{"compound": "HfSnS2Te2", "space_group": "Cm", "system": "neutral point defect V_{Sn} (next to 2 S and 4 Te), 36-atom cell", "method": "HSE12s", "remark": "doubtful: the average over energy may be far from the value at the Fermi level itself, and can even change the other way", "electronic DOS in a window of about ±0.4 eV centered on the Fermi energy [states/eV per atom]": 0.137}
{"compound": "Hf5TiC3N3", "space_group": "P3m1", "system": "point defect O_{C} (site 1 of 3), 1 in 9", "method": "HSEsol", "electronic DOS in a window of about ±0.4 eV centered on the Fermi energy [states/eV per atom]": 0.226}
{"compound": "PtCoO2", "space_group": "R-3m", "system": "Nb substituting for Pt, 1 in 7", "method": "GGA-PBEsol", "electronic DOS in a window of about ±0.4 eV centered on the Fermi energy [states/eV per atom]": 0.449}
{"compound": "Y3Se2", "space_group": "P-3m1", "system": "point defect S_{Se}, 1 in 14", "method": "r²SCAN", "electronic DOS in a window of about ±0.4 eV centered on the Fermi energy [states/eV per atom]": 0.673}
{"compound": "BaLaPd2Ga2", "space_group": "P-3m1", "system": "point defect Au_{Pd}, 1 in 8", "method": "HSE", "electronic DOS in a window of about ±0.4 eV centered on the Fermi energy [states/eV per atom]": 0.663}
{"compound": "HfNbTi2O8", "space_group": "Pmm2", "method": "HISS", "electronic DOS in a window of about ±0.4 eV centered on the Fermi energy [states/eV per atom]": 0.197}
{"compound": "MgTiIrPt", "space_group": "I-4m2", "system": "point defect Co_{Pt}, 1 in 8", "method": "HSE", "electronic DOS in a window of about ±0.4 eV centered on the Fermi energy [states/eV per atom]": 0.223}
{"compound": "Ru2B3", "space_group": "P6_3/mmc", "system": "point defect Br_{B} (6-fold site), 1 in 24", "method": "DFT-LDA", "electronic DOS in a window of about ±0.4 eV centered on the Fermi energy [states/eV per atom]": 0.379}
{"compound": "Cu2BiO4", "space_group": "C2/c", "system": "point defect Sn_{Bi}, 1 in 4", "method": "GGA-PBEsol", "remark": "doubtful: it relaxed to a cell whose proportions differ from the given one's by over 8%", "electronic DOS in a window of about ±0.4 eV centered on the Fermi energy [states/eV per atom]": 0.442, "DOS spin polarization near E_F [%]": 11.64, "total spin moment m_s of the cell [μB]": 2.612, "maximum site-projected spin moment [μB]": 0.283}
{"compound": "Hf2CSn", "space_group": "R-3m", "method": "HSE", "electronic DOS in a window of about ±0.4 eV centered on the Fermi energy [states/eV per atom]": 0.377}
{"compound": "TiMo3Ge7Si", "space_group": "Pm", "system": "neutral point defect V_{Ge} (next to 2 Ge, 2 Mo and 2 Ti), 24-atom cell", "method": "GGA-PBEsol", "electronic DOS in a window of about ±0.4 eV centered on the Fermi energy [states/eV per atom]": 0.544}
{"compound": "FeCo2Ni2", "space_group": "I4mm", "system": "point defect Au_{Ni} (next to 4 Fe and 8 Ni), 10% Au", "method": "vdW-DF-cx", "electronic DOS in a window of about ±0.4 eV centered on the Fermi energy [states/eV per atom]": 1.105, "DOS spin polarization near E_F [%]": -50.11, "total spin moment m_s of the cell [μB]": 34.29, "maximum site-projected spin moment [μB]": 2.599}
{"compound": "MoNiAu2", "space_group": "P4mm", "method": "r²SCAN", "electronic DOS in a window of about ±0.4 eV centered on the Fermi energy [states/eV per atom]": 0.666}
{"compound": "MgCu2SnTe4", "space_group": "P-42m", "system": "point defect Cd_{Cu}, 25% Cd", "method": "HSE", "electronic DOS in a window of about ±0.4 eV centered on the Fermi energy [states/eV per atom]": 0.171}
{"compound": "LaRh2B2N", "space_group": "I4/mmm", "system": "point defect Cl_{N}, 1 in 5", "method": "r2SCAN+D3(BJ)-ATM", "electronic DOS in a window of about ±0.4 eV centered on the Fermi energy [states/eV per atom]": 0.226}
{"compound": "Ir7In", "space_group": "Fm-3m", "system": "neutral In vacancy, 32-atom cell", "method": "r²SCAN", "remark": "doubtful", "electronic DOS in a window of about ±0.4 eV centered on the Fermi energy [states/eV per atom]": 0.801}
{"compound": "Mg3Ir2RhSn3", "space_group": "P-62m", "system": "neutral point defect V_{Ir}, 27-atom cell", "method": "MS-PBEl", "electronic DOS in a window of about ±0.4 eV centered on the Fermi energy [states/eV per atom]": 0.439}
{"compound": "NbS", "space_group": "P3m1", "system": "point defect Li_{Nb}, 1 in 18", "method": "GFN1-xTB (tight binding)", "remark": "doubtful: it relaxed to a cell whose proportions differ from the given one's by over 8%", "electronic DOS in a window of about ±0.4 eV centered on the Fermi energy [states/eV per atom]": 1.452}
{"compound": "Al4N2PAs", "space_group": "P3m1", "method": "OFR2", "electronic DOS in a window of about ±0.4 eV centered on the Fermi energy [states/eV per atom]": 0.044}
{"compound": "Sn7Ge2Si5", "space_group": "Imm2", "system": "Bi substituting for Sn (site 6 of 7), 1 in 14", "method": "GGA-PBEsol", "remark": "doubtful: it relaxed to a cell whose proportions differ from the given one's by over 8%", "electronic DOS in a window of about ±0.4 eV centered on the Fermi energy [states/eV per atom]": 0.221}
{"compound": "Ta4ZnC2P", "space_group": "P-6m2", "system": "In substituting for Zn, 1 in 4", "method": "GGA-PBEsol", "electronic DOS in a window of about ±0.4 eV centered on the Fermi energy [states/eV per atom]": 0.331}
{"compound": "Y5Pd2Ag", "space_group": "Fmmm", "system": "neutral Y vacancy (3-fold site), 32-atom cell", "method": "GGA-PBEsol", "electronic DOS in a window of about ±0.4 eV centered on the Fermi energy [states/eV per atom]": 1.112}
{"compound": "Pd3B", "space_group": "Pnma", "system": "point defect Co_{Pd} (14-fold site), 1 in 24", "method": "HSE12", "electronic DOS in a window of about ±0.4 eV centered on the Fermi energy [states/eV per atom]": 0.259, "DOS spin polarization near E_F [%]": -1.55, "total spin moment m_s of the cell [μB]": 2.065, "maximum site-projected spin moment [μB]": 2.095}
{"compound": "CoNi5S8", "space_group": "I-4m2", "system": "neutral point defect S_{i}, 28-atom cell", "method": "HSE", "electronic DOS in a window of about ±0.4 eV centered on the Fermi energy [states/eV per atom]": 0.359}